Simulation summary

compound	symmetry	theory	length of lattice vector a [Å]	unit-cell parameter c [Å]
TaSi4C5	P3m1	r2SCAN meta-GGA	3.138	13.07